Q: What does PBEsol give for MgY$_2$ScN (space group P4/mmm)?
A: The mean atomic volume is 20.9 Å³ per atom.

Task: estimate the HSE06 result for NbMoPt$_4$ (space group Pmmm).
Answer: Debye temperature from elastic wave velocities 382.3 K